compound; case; method; remark; result
vacuum-separated ZrO2 (011) slab containing 8 cation layers and constructed from the monoclinic structure (space group P21/c); H2O uptake: 4 per 38 Å² per face; one-shot HSE06 on r2SCAN+rVV10 orbitals and geometries; "this method missed its lab check; some molecules are loosely bound and turn easily; sensitive to the arrangement of H; the k-mesh can miss a band edge"; ionisation energy (from the bulk band edge, mean of both faces) 6.07 eV
isolated slab with 6 metal-atom layers built from bulk P42/nmc HfO2 in the (001) orientation; indexing cell 3.6 Å × 3.6 Å × 5.2 Å, O-to-NH substitution density of 2 per 25 Å² per side; one-shot HSE06 on r2SCAN+rVV10 orbitals and geometries; "this method missed its lab check; it may have no barrier to the lower form; sensitive to the arrangement of H; only metastable; the k-mesh can miss a band edge"; ionisation energy (from the bulk band edge, mean of both faces) 7.16 eV
a free-standing (001) film of 4 cation layers cut from non-polar orthorhombic (Pbcn) Hf0.5Zr0.5O2; indexed on a 5.0 × 5.7 × 5.2 Å cell, Hf and Zr in alternate planes, bare; HSE06 on r2SCAN+rVV10 geometries; "this method missed its lab check; the k-mesh can miss a band edge"; ionisation energy (from the bulk band edge, mean of both faces) 8.27 eV
free-standing fluorite (Fm-3m) CeO2(111) slab with 6 cation layers; bare surfaces; one-shot HSE06 on r2SCAN+rVV10 orbitals and geometries; "not checked against measurements; the k-mesh can miss a band edge"; ionisation energy (mean of both faces) 7.17 eV